Simulation summary

compound & space group & case & method & remark & result \\
\hline
Al substituted for W at the (211) twin boundary of C11b-type WSi2 & - & one solute atom per 0.85 nm² & RPBE & not checked against measurements & Rice-Wang change in cleavage work per impurity atom (negative when embrittling), impurity at its minimum-energy site on either cleaved surface -1.80 eV \\
cubic TiN (titanium mononitride) & Fm-3m & (221) face, unreconstructed, vicinal to N-ended (111), second lowest-energy edge termination in PBEsol at midway chemical potentials, whose least coordinated atom is N with 2 neighbours, with 0.33 more N atoms per period than the crystal and its terraces would have & DFT-PBEsol & not checked against measurements; may include a rearrangement that the flat terrace's cell can't make & surface energy (chemical potentials midway between the pure elements' limits) 5.1 J/m^2 \\
F substituting for one Si atom at a depth of 4.4 Å in Si-terminated C54 TiSi2(111) & - & axes a < b < c & r2SCAN+rVV10 on rescaled rev-vdW-DF2 geometries & the same calculation in rev-vdW-DF2 missed its lab check on pure metals; the clean surface is partly reconstructed & E_sub (F from HF(g) − ½H2(g), Si to Si(s)) 1.84 eV \\
amorphous InGaZnO4 generated with a cooling rate of 3 K/ps & - & Ga atom (bonded to 4 O at 1.80 to 1.93 Å), defect-free, quenched sample 4 & LAK on r2SCAN geometries & such values missed their lab check; a learned potential made the glass & ⁷¹Ga NMR quadrupolar coupling parameter C_Q -15.2 MHz \\
MnBr(CO)2⁺ + CO + 2e⁻ channel in electron ionization of gas-phase MnBr(CO)3 & - & - & r2SCAN-D4//ωB97X-D3(BJ) & not checked against measurements & thermodynamic threshold energy at 0 K 9.13 eV \\
the aqueous equilibrium [Ti(OH)4(H2O)2] + H3PO4 ⇌ [TiO(HPO4)(H2O)4] + H2O & - & ligand, in any protonation state: phosphate & ωB97M-V/SMD//B3LYP-D4 with 12 explicit outer waters plus a DLPNO-CCSD(T) correction found without them & not checked against measurements, and ωB97M-V/SMD's mean absolute error on binding constants is 1.8 log units & decimal logarithm of the equilibrium constant K at 25 °C 15.1 \\
F-bearing a-SiO2 in a rearranged geometry after 1:2 exchange of O for F at 4.1 O sites/nm² & - & reaction O(surface) + F2(g) → 2 F(surface) + 1/2 O2(g), 1.45 nm² cell & r2SCAN+rVV10 & not checked against measurements; a rebuilt layer, which a real surface needn't reach; one patch of a glass that a learned potential made & average reaction energy from zero to this coverage -4.15 eV \\
β-Si3N4 & P63/m & O on N's site, in its lowest form at each charge & DFT (r2SCAN) & a doubtful state; not checked against measurements & ε(+/−) − E_v 3.32 eV; ∂(ε(+1/-1) − E_VBM)/∂P 9 meV/GPa; ∂(E_CBM − ε(+1/-1))/∂P 5 meV/GPa \\
SnF(OH) + OH dissociation channel of the isolated SnF(OH)2 molecule & - & - & PBE0-D3(BJ)//ωB97X-D3(BJ) & not checked against measurements & dissociation energy at 0 K 1.67 eV \\
cyclo[CCHCHCHCH]* → CHCHCHCHC* on Ru(0001) & - & - & harmonic transition-state theory on rev-vdW-DF2 & this method missed its lab check on barriers & log10 of the forward rate coefficient in s⁻¹ at 200 °C 7.0; log10 of the forward rate coefficient in s⁻¹ at 300 °C 8.0; log10 of the forward rate coefficient in s⁻¹ at 400 °C 8.8; 300 °C reverse rate constant, log10(k/s⁻¹) 0.2 \\
gaseous GeF2Br & - & name: bromodifluorogermyl radical & ωB97M-V//ωB97X-D3(BJ) & - & cation relaxation energy (E_relaxed − E_neutral geometry) -1.21 eV; anion relaxation energy (E_relaxed − E_neutral geometry) -0.84 eV \\
dissociative electron attachment to gas-phase ScH3 yielding H⁻ and ScH2 & - & - & CCSD(T)//ωB97X-D3(BJ) & not checked against measurements & thermodynamic threshold energy at 0 K 2.39 eV \\
interstitial F in amorphous Ga-Zn oxide (Ga:Zn = 2:1) & - & at a site where it rests at charge -1 as a fluoride ion, with F bonded to Ga at 1.98 Å, Ga at 2.04 Å, Fermi level at the conduction band minimum, against ½F2 & HSE06 (relaxed in HSE06) & a learned potential made the glass; not checked against measurements; one site in one model & E^f (q = -1) -3.27 eV \\
an O vacancy with added F near the interface of amorphous SiO2 on amorphous InGaZnO4 (model 2) & - & 0.5 Å into the amorphous InGaZnO4 from interface 1 & DFT (r2SCAN) & one site in one model; includes a wider rearrangement of the stack; a lower structure may be missing; not checked against measurements & energy released on binding a free F atom, with the Fermi level at the valence-band maximum of amorphous InGaZnO4 4.30 eV; E_bind of F (isolated-atom reference, positive = stable against loss of the atom), E_F at mid-gap of amorphous InGaZnO4 5.06 eV; binding energy E_b referenced to an isolated F atom, positive for a bound state, for the Fermi level at the conduction band minimum of amorphous InGaZnO4 5.81 eV \\
H-passivated Si(100)-2×1 with each dimer atom bonded to one H & - & reaction Si-H* + Hf(MeCp)2Me2 → Si-Me* + HfH(MeCp)2Me (Hf(MeCp)2Me2 = dimethylbis(methylcyclopentadienyl)hafnium), 1.18 nm² cell, gas at 10 Pa & transition-state theory on r2SCAN+rVV10 & this method missed its lab check on sticking probabilities; crowded by its periodic images; with estimated vibrations & log10 of the frequency factor for reaction of the adsorbed molecule in s⁻¹ at 250 °C 11.4; log10[k(250 °C)/s⁻¹] for the adsorbed precursor state reacting -0.1 \\
gas-phase dissociation MoCl4(OtBu)⁺ (rearranged) → MoCl4⁺ + OtBu & - & - & ωB97M-V//ωB97X-D3(BJ) & not checked against measurements & dissociation energy at 0 K 3.15 eV \\
hexagonal Hf (hafnium) & P63/mmc & (10-12) coherent twin boundary & PBEsol on r2SCAN geometries & not checked against measurements & fault energy per unit area 408 mJ/m² \\
Si(CH3)2(N(CH3)2)(ads) on Mo(110) & - & - & rev-vdW-DF2 & - & net Bader charge of the adsorbate -0.33 e; Δφ on adsorption at 1.12 nm² per adsorbate -0.95 eV; highest-frequency harmonic mode of the adsorbate 3035 1/cm \\
substitutional nitrogen impurity (N_O) in amorphous In-Ga-Zn-O of composition In:Ga:Zn = 1:2:1 & - & at an O site originally bonded to Ga at 1.82 Å, Ga at 1.87 Å, In at 2.08 Å & HISS & a learned potential made the glass; not checked against measurements, and a related check on crystals missed; a single hole may be bound too weakly; one site in one model & E_c − ε(+/0) 2.40 eV; E_c − ε(0/−) 0.83 eV; ε(+/0) − E_v 1.28 eV; ε(0/−) − E_v 2.86 eV \\
SiO2-capped Si0.5Ge0.5(001) pseudomorphically strained to silicon & - & Si atom (bonded to 4 O at 1.59 to 1.61 Å; 6.1 Å into the amorphous SiO2 from the interface) in a stack & HSE06 ΔSCF & atoms' shifts narrowly missed their lab check; one small model of the interface; the alloy is an ordered stand-in; the frozen core made Si's shifts 12% too large in test molecules; includes this model's interface dipole & Si 2p CLS vs. mean BE inside Si0.5Ge0.5 4.06 eV \\
trigonal LN & - & Cl in an interstitial position & DFT (r2SCAN) & the guest may have taken a host atom's site & Bader charge on Cl for defect charge state q = +3 1.01 e; Bader charge on Cl for defect charge state q = +1 0.21 e \\
H_i in a-In-Ga-Zn-O (In:Ga:Zn = 1:3:6) & - & mean over sites, Fermi level at the conduction band minimum, against ½H2 & HISS & a learned potential made the glass; not checked against measurements & E^f (q = +1) -0.16 eV; defect formation energy ΔE_f(q = -1) with q = -1 limited to hydride geometries 0.36 eV \\
C15b Laves phase MgCu4Sn & - & r2SCAN structure & r2SCAN + spin-orbit coupling & - & resistivity–mean free path product, constant-λ approximation 23.3 ×10⁻¹⁶ Ω m² \\
the gas-phase dissociation Mo(EtCp)H2⁻ → MoH2⁻ + EtCp & - & - & ωB97M-V//ωB97X-D3(BJ) & not checked against measurements; a ground state's spin is unsure & dissociation energy at 0 K 3.55 eV \\
isolated neutral Be–Pb atom pair & - & lowest electronic state found, relative to the separate atoms & scalar-relativistic PBE0 & not checked against measurements; lacks spin-orbit coupling, which matters here & two-body interaction energy at 1.4 Å separation 10.81 eV; two-body interaction energy at 1.5 Å separation 7.033 eV; two-body interaction energy at 1.6 Å separation 4.344 eV; two-body interaction energy at 1.8 Å separation 1.098 eV; two-body interaction energy at 2 Å separation -0.433 eV; two-body interaction energy at 2.2 Å separation -1.043 eV \\
Ta & Im-3m & free-standing 0.7 nm thick (110) film, 3 atomic layers, with 6.5 O atoms/nm² adsorbed in an ordered layer on the top face, 300 K, current along [1-1-1] & DFT (r2SCAN) & not checked against measurements & Sharvin conductance per unit width 8.20 G₀/nm; area-specific ballistic conductance G_bal/A 0.906 ×10¹⁵ S/m²; conductance per unit cross section relative to bulk in the ballistic limit 0.531; conductivity relative to bulk at the same constant relaxation time 0.314; ballistic conductance normalized to the clean-film value in the same crystallographic direction 0.633 \\
an isolated pair of neutral Ne and Rh atoms & - & lowest electronic state found, relative to the separate atoms & scalar-relativistic PBE0 & not checked against measurements & two-body interaction energy at 0.5 Å separation 890.5 eV; two-body interaction energy at 0.6 Å separation 486.1 eV; two-body interaction energy at 0.7 Å separation 282.4 eV; two-body interaction energy at 0.8 Å separation 173.3 eV; two-body interaction energy at 0.9 Å separation 109.9 eV; two-body interaction energy at 1 Å separation 70.36 eV \\
m-hafnia & - & Cu in an interstitial position neighboring substitutional C on the O site, in its lowest form at each charge & hybrid DFT (HSE06) & the supercell may bias an open shell's anisotropy; not checked against measurements & slope of the defect formation energy versus biaxial strain in the (001) plane (tensile positive) for charge state 0 -167 meV/%; ∂E_form/∂ε for [100] uniaxial loading with free lateral relaxation, tensile strain positive, charge 0 -56 meV/% \\
Al/Ir(111) adlayer system with atomic Al & - & 1.03 nm² cell & RPBE//rev-vdW-DF2 & not checked against measurements & adlayer formation energy per adsorbate at 1.0/nm², with bulk Al as the reference state -0.91 eV; adlayer formation energy per adsorbate at 3.9/nm², with bulk Al as the reference state -1.04 eV; adlayer formation energy per adsorbate at 5.8/nm², with bulk Al as the reference state -1.08 eV; adlayer formation energy per adsorbate at 7.8/nm², with bulk Al as the reference state -1.06 eV; adlayer formation energy per adsorbate at 9.7/nm², with bulk Al as the reference state -1.05 eV; adlayer formation energy per adsorbate at 11.6/nm², with bulk Al as the reference state -1.03 eV \\
dissociative (e,2e) reaction of gas-phase SbS yielding Sb⁺ and atomic S & - & - & CCSD(T)//ωB97X-D3(BJ) & not checked against measurements; an atom's spin-orbit lowering may be too small & thermodynamic threshold energy at 0 K 12.18 eV \\
reaction CoBr3(g) → CoBr2(g) + Br(g) & - & - & ωB97M-V//ωB97X-D3(BJ) & not checked against measurements & dissociation energy at 0 K 1.02 eV \\
wurtzite Al0.67Sc0.33N with B on 8.33% of the cation sites & - & stress-free, one quasi-random Al28Sc16B4N48 cell & r2SCAN+rVV10 & - & density 3.378 g/cm3; effective polar phonon frequency perpendicular to c 605 1/cm; effective polar phonon frequency along c 420 1/cm \\